{"formula": "monoclinic Co2IrRh", "sg": "Cm, No. 8", "case": "-1% uniaxial strain along [010]", "xc": "DFT-PBEsol", "maximum distance from Rh to its first-shell neighbors [Å]": 2.624, "average transverse strain [%]": 0.240}
{"formula": "orthorhombic Al8CuRh2Ti", "sg": "Cmmm, No. 65", "case": "+1.5% uniaxial strain along [001]", "xc": "DFT-PBE", "maximum distance from Rh to its first-shell neighbors [Å]": 2.720, "average transverse strain [%]": -0.173}